DFT results

[rev-vdW-DF2//r2SCAN+rVV10] methyl-terminated amorphous SiO2 with residual OH (2.8 Si-CH3 and 1.4 OH per nm²), a model of SiOCH, reaction Ru(tmm)(CO)3 → Ru(tmm)(CO)2* + CO (Ru(tmm)(CO)3 = tricarbonyl(trimethylenemethane)ruthenium) at a full inhibitor layer of octylphosphonic acid (bound by OctPO3H2 + OH* → PC8H18O3* + H2O; 0.7 per nm²), supercell area of 1.45 nm² (remark: not checked against measurements; one patch of a glass that a learned potential made; the slab may have a lower form): ΔE, separated reactants → separated products = 1.42 eV
[optB88-vdW//rev-vdW-DF2] reaction SiH2F(a) → SiHF(a) + H(a) on IrSi(011), Si termination, b < a < c axis convention (remark: not checked against measurements): reaction energy with each species adsorbed separately = -0.26 eV
[RPBE//r2SCAN+rVV10] clean Si(001)-2×1, with its top layer of Sb, reaction In (adatom) + Sb (top layer) → In (top layer) + Sb (adatom) (an adatom's exchange into the top layer), 2.36 nm² cell (remark: not checked against measurements; its electronic state is in doubt): energy of the products relative to the reactants = 1.19 eV, best-site reaction energy to the product, among the sites sampled = 0.75 eV
[rev-vdW-DF2] dissociation of adsorbed CH3CHCH into adsorbed CH3CHC and H on Co(0001) (remark: not checked against measurements): reaction energy with each species adsorbed separately = -0.31 eV
[rev-vdW-DF2//r2SCAN+rVV10] bare Si(001) slab with 2×1 surface periodicity, reaction SbH3(g) → SbH2* + H* (dissociative adsorption) at facing atoms of two dimer rows (bare Si and bare Si), simulation cell of area 2.36 nm² (remark: not checked against measurements; a state with two lone dangling bonds may have a lower, spin-polarized form): reaction energy relative to the separated reactants = -2.05 eV
[rev-vdW-DF2] the reaction SiBrCl* → SiBr* + Cl* on Si-terminated Mo3Si(110) (remark: not checked against measurements): reaction energy with each species adsorbed separately = 0.06 eV
[RPBE//rev-vdW-DF2] reaction Ru(cod)(CO)* → Ru(cod)* + CO* on Ru(0001), cod: 1,5-cyclooctadiene (remark: this method puts whole depositions too far uphill): reaction energy with each species adsorbed separately = 0.15 eV
[HSE06-D3(BJ)//r2SCAN+rVV10] (10-10)-oriented GaN with one Ga–OH bond per surface Ga and one N–H bond per surface N, etch step *Ga + *OH + HI(g) → *Ga-I + H2O(g) (HI turning OH into H2O), in-plane cell area of 0.99 nm² (remark: not checked against measurements): E(separated products) − E(separated reactants) = -0.94 eV
[rev-vdW-DF2//r2SCAN+rVV10] bare Si(001)-(2×1) surface, biaxial strain −1.5%, reaction Ge (second layer) + Si (top layer) → Ge (top layer) + Si (second layer) (direct exchange between the top two layers; the two bonded atoms swap places directly, with no adatom or vacancy to help), surface supercell of 2.29 nm² (remark: not checked against measurements; a bare dimer is flat rather than buckled in some state): energy of the products relative to the reactants = -0.22 eV, best-site reaction energy to the product, among the sites sampled = -0.39 eV
[RPBE//rev-vdW-DF2] reaction Hf(Cp)* + H* → Hf* + CpH* on Si-terminated HfSi(210) (axes b < c < a) (remark: this method puts whole depositions too far uphill): reaction energy with each species adsorbed separately = 2.45 eV
[rev-vdW-DF2//r2SCAN+rVV10] OH-covered Cu2O(100) (5.6 bridging OH per nm²), a model for native Cu oxide, reaction O-H* + RuO4 → O* and (RuO4·H)*, supercell area of 1.43 nm² (remark: not checked against measurements; its electronic state is in doubt): energy change of reaction from isolated reactants to adsorbed products = -0.84 eV
[RPBE//r2SCAN+rVV10] Rh(111) with a terrace F coverage of 1.0 nm⁻², etch step *RhF + *F → RhF2(g) (the Rh is an adatom, and takes F from the terrace), cell area 0.99 nm² (remark: not checked against measurements; its electronic state is in doubt; r2SCAN+rVV10's magnetism here may be an artefact): ΔE_rxn before desorption of the products = -0.14 eV
[HSE06-D3(BJ)//r2SCAN+rVV10] hydroxylated m-ZrO2(-111) with 4.5 bridging OH/nm², reaction Ru(chd)(CO)3 → RuC9H8O3* (in which its C bonds to the surface's O; Ru(chd)(CO)3 = tricarbonyl(1,3-cyclohexadiene)ruthenium), supercell area of 1.33 nm² (remark: not checked against measurements): energy change of reaction from isolated reactants to adsorbed products = -0.71 eV
[RPBE//r2SCAN+rVV10] otherwise clean Si(001)-2×1 with one Sb atom at the other end of the first atom's dimer, reaction H* + H* → H2(g) (recombinative desorption) at neighbouring atoms of two dimers in one row (Si-H and Si-H), surface supercell of 2.36 nm² (remark: not checked against measurements; a bare dimer is flat rather than buckled in some state): energy of reaction to the separated products = 1.72 eV, energy of reaction to the adsorbed products (desorption not included) = 1.97 eV, E_des of the gaseous product = -0.25 eV
[r2SCAN+rVV10//rev-vdW-DF2] Me-amd* + SiH3* formation from SiH3N(C(CH3)(NCH3))(CH3)* on a (111)-oriented Cu surface, Me-amd: N,N'-dimethylacetamidinate (remark: not checked against measurements): reaction energy with each species adsorbed separately = -0.13 eV
[optB88-vdW//rev-vdW-DF2] the reaction WO2(CH3)Cl* + H* → WO2Cl* + CH4* on W(110) (remark: this method puts whole depositions too far uphill): reaction energy with each species adsorbed separately = 0.34 eV
[rev-vdW-DF2] reaction cyclo[CH(Si)CHCHCHCH]* → (Cp)* + Si* on Si-terminated C49-TiSi2(021) (axes a < c < b) (remark: not checked against measurements): reaction energy with each species adsorbed separately = 0.12 eV
[r2SCAN+rVV10] amorphous HfSiO4 network, reaction Si-O + H2O → Si-OH + H-O of one molecule with one Si-O bond, minimum encountered when sampling such bonds (remark: this method missed its lab check on reaction energies; a learned potential made the glass; the search is unsure in glasses with a metal): net reaction energy E_rxn (reference: molecule in vacuum and empty glass matrix, negative values favorable) = -1.01 eV
[r2SCAN+rVV10//rev-vdW-DF2] Mo(111) surface reaction H* + AlI* → HI* + Al* (remark: this method puts whole depositions too far uphill): reaction energy with each species adsorbed separately = 1.85 eV
[RPBE//rev-vdW-DF2] splitting of the cyclic adsorbate CH2CH2CHCHCH into adsorbed CpH and one hydrogen adatom on the silicon-terminated (10-12) facet of NbSi2 (remark: not checked against measurements): reaction energy with each species adsorbed separately = 0.24 eV
[RPBE//rev-vdW-DF2] H transfer from adsorbed cyclo[CH2CH2CH2CHCH] to the Si-terminated RhSi(011) surface (MnP type, indexed with b < a < c) to form adsorbed cyclo[CH2CH2CHCHCH] (remark: not checked against measurements): reaction energy with each species adsorbed separately = 0.15 eV
[optB88-vdW//r2SCAN+rVV10] amorphous WO3, OH coverage 4.1 nm⁻² (native WOx model), reaction O-H* + Ru(acac)3 → O-Ru(acac)2* + Hacac (Ru(acac)3 = tris(acetylacetonato)ruthenium), supercell area of 1.46 nm² (remark: not checked against measurements; one patch of a glass that a learned potential made): ΔE, separated reactants → separated products = -1.45 eV
[optB88-vdW//rev-vdW-DF2] SiClN(C(CH3)(NCH(CH3)2))(CH(CH3)2)* decomposition to SiCl* and iPr-amd* on NiSi(111) with Ni/Si termination, iPr-amd: N,N'-diisopropylacetamidinate (remark: not checked against measurements; the surface itself rearranges): reaction energy with each species adsorbed separately = -0.68 eV
[optB88-vdW//rev-vdW-DF2] the reaction Al(C2H5)2F* → Al(C2H5)F* + C2H5* on Al-terminated Al3Ta(110) (remark: this method puts whole depositions too far uphill): reaction energy with each species adsorbed separately = 0.21 eV
[r2SCAN+rVV10] amorphous Hf2Si2O5N2 network, reaction Hf-O + H2O → Hf-OH + H-O of one molecule with one Hf-O bond, single site chosen for a low-energy product: bond length 1.96 Å, Hf under attack with 6 O neighbors, departing O with 2 Hf neighbors and a bond angle of 147° (remark: this method missed its lab check on reaction energies; a learned potential made the glass; other bonds change too; the search is unsure in glasses with a metal; the attacked bond doesn't fully break): net reaction energy E_rxn (reference: molecule in vacuum and empty glass matrix, negative values favorable) = -2.45 eV
[r2SCAN+rVV10//rev-vdW-DF2] reaction Sc(Me-amd)3* → Sc(Me-amd)2* + Me-amd* on Al/Sc-terminated Al3Sc(111), Me-amd: N,N'-dimethylacetamidinate (remark: this method puts whole depositions too far uphill): reaction energy with each species adsorbed separately = -0.36 eV
[RPBE//r2SCAN+rVV10] (0001) face of beta-Si3N4 carrying 6.0 NH2 and 6.0 NH groups per square nanometer, etch step (*N)2SnF2 + HCl(g) → (*N)SnClF2 + *NH (HCl breaking the Sn-N back bond; once the site has reacted with 1 HF; Sn in place of the reacting Si atom; the site also has a dative bond to *NH2), in-plane cell area of 1.50 nm² (remark: not checked against measurements): reaction energy from separated reactants to product = 0.06 eV
[RPBE//rev-vdW-DF2] the reaction Ti(N(CH3)2)2(NH3)* → Ti(N(CH3)2)2(NH2)* + H* on N/Ti-terminated TiN(100) (remark: this method puts whole depositions too far uphill): reaction energy with each species adsorbed separately = -0.21 eV
[optB88-vdW//rev-vdW-DF2] reaction RhCl(PF3)2* + AlH3* → Rh(PF3)2* + AlH3Cl* on the Al/Rh-terminated RhAl(110) surface (remark: this method puts whole depositions too far uphill): reaction energy with each species adsorbed separately = -1.14 eV
[r2SCAN+rVV10] amorphous Al2O3 with 7.2 OH per nm², reaction [C2H5S2]* + MoO2Cl2 → Cl* + [C2H5S2]MoO2Cl at a full inhibitor layer of 1,2-ethanedithiol (bound by ethanedithiol + OH* → C2H5S2* + H2O; 2.7 per nm²), 1.11 nm² cell (remark: not checked against measurements; in the adsorbed product the ligand only bridges to the surface; one patch of a glass that a learned potential made; the slab has a lower form): energy change of reaction from isolated reactants to adsorbed products = -1.39 eV
[r2SCAN+rVV10//rev-vdW-DF2] dissociation of adsorbed CH3 into adsorbed CH2 and H on Pt(111) (remark: not checked against measurements): reaction energy with each species adsorbed separately = -0.02 eV
[PBE0-D3(BJ) on r2SCAN+rVV10 geometries] amorphous ZrSiO4 network, reaction Si-O + H2O → Si-OH + H-O of one molecule with one Si-O bond, single reaction site chosen for low E_product, 1.62 Å bond, first shell of attacked Si: 4 O, of leaving O: 1 Si and 2 Zr, θ at O = 90° and 171° relative to the bond (remark: the same calculation in r2SCAN+rVV10 missed its lab check on reaction energies; a learned potential made the glass; other bonds change too; the search is unsure in glasses with a metal; the attacked bond doesn't fully break): net reaction energy E_rxn (reference: molecule in vacuum and empty glass matrix, negative values favorable) = -0.82 eV